Computed values

Ca4 Ge3 N8 Ti1 (P-4, #81) | r2SCAN, quasi-harmonic to first order | direction-averaged linear expansion coefficient αL(300 K) computed with the r2SCAN functional: 5.9 ×10⁻⁶ K⁻¹ | linear thermal expansivity α averaged from 300 K to 1000 K using the r2SCAN meta-GGA: 7.3 ×10⁻⁶ K⁻¹ | Grüneisen γ (300 K, r²SCAN): 0.80 | (∂P/∂T)_V at room temperature (r2SCAN): 1.82 MPa/K | coefficient of thermal expansion αa in the a direction at room temperature calculated with r2SCAN: 2.4 ×10⁻⁶ K⁻¹ | r2SCAN b-axis CTE at room temperature: 2.4 ×10⁻⁶ K⁻¹
zinc-blende Ge0.5Si0.5 | r2SCAN, quasi-harmonic to first order | direction-averaged linear expansion coefficient αL(300 K) computed with the r2SCAN functional: 4.5 ×10⁻⁶ K⁻¹ | linear thermal expansivity α averaged from 300 K to 1000 K using the r2SCAN meta-GGA: 5.4 ×10⁻⁶ K⁻¹ | Grüneisen γ (300 K, r²SCAN): 0.68
inverse Heusler Fe2CoSi (F-43m) | r2SCAN, quasi-harmonic to first order | direction-averaged linear expansion coefficient αL(300 K) computed with the r2SCAN functional: 10.9 ×10⁻⁶ K⁻¹ | linear thermal expansivity α averaged from 300 K to 1000 K using the r2SCAN meta-GGA: 12.4 ×10⁻⁶ K⁻¹ | Grüneisen γ (300 K, r²SCAN): 2.01 | (∂P/∂T)_V at room temperature (r2SCAN): 6.84 MPa/K
Ba1 Ge2 Mg2 O7 (Cmcm, #63) | r2SCAN, quasi-harmonic to first order | direction-averaged linear expansion coefficient αL(300 K) computed with the r2SCAN functional: 0.9 ×10⁻⁶ K⁻¹ | Grüneisen γ (300 K, r²SCAN): 0.11 | (∂P/∂T)_V at room temperature (r2SCAN): 0.22 MPa/K | coefficient of thermal expansion αa in the a direction at room temperature calculated with r2SCAN: 7.6 ×10⁻⁶ K⁻¹ | r2SCAN b-axis CTE at room temperature: -22.7 ×10⁻⁶ K⁻¹ | thermal expansion coefficient along the c axis at room temperature calculated with r2SCAN: 17.9 ×10⁻⁶ K⁻¹
Br1 Rh1 Te1 (Pnma, #62) | r2SCAN, quasi-harmonic to first order | direction-averaged linear expansion coefficient αL(300 K) computed with the r2SCAN functional: 15.6 ×10⁻⁶ K⁻¹ | Grüneisen γ (300 K, r²SCAN): 1.28 | (∂P/∂T)_V at room temperature (r2SCAN): 2.04 MPa/K | coefficient of thermal expansion αa in the a direction at room temperature calculated with r2SCAN: 40.5 ×10⁻⁶ K⁻¹ | r2SCAN b-axis CTE at room temperature: -0.7 ×10⁻⁶ K⁻¹ | thermal expansion coefficient along the c axis at room temperature calculated with r2SCAN: 6.9 ×10⁻⁶ K⁻¹
B16 Li5 Nd1 O28 (P1, #1) | r2SCAN, quasi-harmonic to first order | direction-averaged linear expansion coefficient αL(300 K) computed with the r2SCAN functional: 4.6 ×10⁻⁶ K⁻¹ | linear thermal expansivity α averaged from 300 K to 1000 K using the r2SCAN meta-GGA: 6.4 ×10⁻⁶ K⁻¹ | Grüneisen γ (300 K, r²SCAN): 0.28 | (∂P/∂T)_V at room temperature (r2SCAN): 0.63 MPa/K
filled skutterudite LaOs4P12 | r2SCAN, quasi-harmonic to first order | direction-averaged linear expansion coefficient αL(300 K) computed with the r2SCAN functional: 6.3 ×10⁻⁶ K⁻¹ | linear thermal expansivity α averaged from 300 K to 1000 K using the r2SCAN meta-GGA: 7.2 ×10⁻⁶ K⁻¹ | Grüneisen γ (300 K, r²SCAN): 1.52 | (∂P/∂T)_V at room temperature (r2SCAN): 3.41 MPa/K
B1 ZrC | r2SCAN, quasi-harmonic to first order | direction-averaged linear expansion coefficient αL(300 K) computed with the r2SCAN functional: 5.8 ×10⁻⁶ K⁻¹ | linear thermal expansivity α averaged from 300 K to 1000 K using the r2SCAN meta-GGA: 6.9 ×10⁻⁶ K⁻¹ | Grüneisen γ (300 K, r²SCAN): 1.65 | (∂P/∂T)_V at room temperature (r2SCAN): 3.96 MPa/K; vs measured: linear thermal expansion coefficient = 6.66 10⁻⁶/K (cubic)